Calculated properties

Compound; Space group; Case; Theory; Remark; Result
Al₇BN₈; Cm, #8; ruthenium incorporated on the boron sublattice, chemically ordered alloy; HSE06; -; "Ru–N nearest-neighbour bond length for charge -1 2.15 Å; Ru off-site displacement, q = -1 0.35 Å; Ru–N nearest-neighbour bond length for charge -2 2.24 Å; Ru off-site displacement, q = -2 0.15 Å"
aluminum nitride AlN; -; ruthenium incorporated on the aluminum sublattice; DD-RSH-CAM; -; "Ru–N nearest-neighbour bond length for charge +3 1.84 Å; Ru off-site displacement, q = +3 0.05 Å; Ru–N nearest-neighbour bond length for charge +2 1.85 Å; Ru off-site displacement, q = +2 0.11 Å; Ru–N nearest-neighbour bond length for charge +1 1.93 Å; Ru off-site displacement, q = +1 0.13 Å"
Ta3N5; Cmcm; Ru on Ta's site, on the 8f site with 6 N neighbours at a mean 2.09 Å; r²SCAN; -; "Ru–N nearest-neighbour bond length for charge +3 1.94 Å; Ru off-site displacement, q = +3 0.13 Å; Ru–N nearest-neighbour bond length for charge -1 2.00 Å; Ru off-site displacement, q = -1 0.07 Å; Ru–N nearest-neighbour bond length for charge -2 2.02 Å; Ru off-site displacement, q = -2 0.13 Å"
ordered In₀.₁₂₅Al₀.₈₇₅N; Cm, #8; ruthenium incorporated on the indium sublattice, chemically ordered alloy; DD-RSH-CAM; -; "Ru–N nearest-neighbour bond length for charge 0 2.00 Å; Ru off-site displacement, q = 0 0.13 Å; Ru–N nearest-neighbour bond length for charge -1 2.07 Å; Ru off-site displacement, q = -1 0.18 Å; Ru–N nearest-neighbour bond length for charge -2 2.15 Å; Ru off-site displacement, q = -2 0.24 Å"
yttrium aluminum nitride YAl₃N₄; Cm, #8; ruthenium incorporated on the yttrium sublattice, chemically ordered alloy; DD-RSH-CAM; -; "Ru–N nearest-neighbour bond length for charge +3 1.82 Å; Ru off-site displacement, q = +3 0.04 Å; Ru–N nearest-neighbour bond length for charge +2 1.86 Å; Ru off-site displacement, q = +2 0.02 Å; Ru–N nearest-neighbour bond length for charge +1 1.92 Å; Ru off-site displacement, q = +1 0.11 Å"
sinoite (Si₂ON₂); -; ruthenium in an interstitial position; DD-RSH-CAM; -; Ru–N nearest-neighbour bond length for charge -3 2.15 Å
ordered Sc₀.₁₂₅Al₀.₈₇₅N; Cm, #8; ruthenium incorporated on the aluminum sublattice, alloy with ordered site occupancy, 2a crystallographic site with 4 adjacent nitrogen atoms, 1.91 Å away on average; DD-RSH-CAM; -; "Ru–N nearest-neighbour bond length for charge +3 1.82 Å; Ru off-site displacement, q = +3 0.13 Å; Ru–N nearest-neighbour bond length for charge +2 1.86 Å; Ru off-site displacement, q = +2 0.25 Å; Ru–N nearest-neighbour bond length for charge +1 1.89 Å; Ru off-site displacement, q = +1 0.33 Å"
ordered Ga₀.₁₂₅Al₀.₈₇₅N; Cm, #8; ruthenium incorporated on the gallium sublattice, chemically ordered alloy; r²SCAN; this charge state isn't settled; "Ru–N nearest-neighbour bond length for charge -1 2.08 Å; Ru off-site displacement, q = -1 0.21 Å"
gallium nitride GaN; -; ruthenium in an interstitial position; DD-RSH-CAM; -; "Ru–N nearest-neighbour bond length for charge +3 2.08 Å; Ru–N nearest-neighbour bond length for charge +2 2.17 Å; Ru–N nearest-neighbour bond length for charge +1 2.18 Å; Ru–N nearest-neighbour bond length for charge 0 1.80 Å; Ru–N nearest-neighbour bond length for charge -1 1.95 Å"